{"compound": "MoO2I2(ads) → MoO2I(ads) + I(ads) on Mo(110) at a Zn precoverage of 14.3 nm⁻²", "system": "1.12 nm² cell", "method": "harmonic transition-state theory on r2SCAN+rVV10//rev-vdW-DF2", "remark": "the same calculation in rev-vdW-DF2 missed its lab check on clean surfaces' barriers; an adsorbed state may be short-lived; it may split as it lands; may be too fast, as any rise to the separated fragments isn't counted", "log10 of the forward rate constant in s⁻¹ (200 °C)": 12.0, "log10 of the forward rate constant in s⁻¹ (300 °C)": 12.0, "log10 of the forward rate constant in s⁻¹ (400 °C)": 12.1}
{"compound": "a-GaZnO (Ga:Zn = 2:1)", "system": "Ga atom (bonded to 4 O; 3.18 Å from the defect) at interstitial H (charge -1; as H on metal; nearest metals Ga at 1.6 Å, Zn at 1.8 Å, Ga at 2.9 Å, Ga at 3.2 Å and Zn at 3.2 Å)", "method": "r2SCAN", "remark": "not checked against measurements; a learned potential made the glass; usually not the lowest form at this charge; without the cell's charged background, about 0.2 eV higher per unit of positive charge; with the core hole its sign may differ", "initial-state Ga 1s binding-energy shift (relative to its element's mean in the defect-free film) [eV]": -0.42, "initial-state Ga 1s binding-energy shift (relative to the same atom without the defect) [eV]": -0.29}
{"compound": "GeSe in the amorphous state", "system": "reaction Ge-Se + NH3 → Ge-NH2 + H-Se of one molecule with one Ge-Se bond, at one 2.4 Å bond picked as typical, with the attacked Ge bonded to 4 Se, and the leaving Se to 2 Ge at an angle of 98° to the bond", "method": "r2SCAN+rVV10", "remark": "a learned potential made the glass", "zero-point correction to the reaction energy (from the free gas and the empty glass) [eV]": -0.03}
{"compound": "Si2N2O", "space_group": "Cmc21", "system": "Ca migration by the interstitial mechanism, path: the lowest for long-range travel along one line, charge +2", "method": "r2SCAN", "remark": "not checked against measurements", "lowest principal value of the saddle's elastic dipole less the ground state's orientation average (positive if it expands the crystal) [eV]": -3.4, "middle principal value of the saddle's elastic dipole less the ground state's orientation average (positive if it expands the crystal) [eV]": -0.9, "highest principal value of the saddle's elastic dipole less the ground state's orientation average (positive if it expands the crystal) [eV]": 10.0}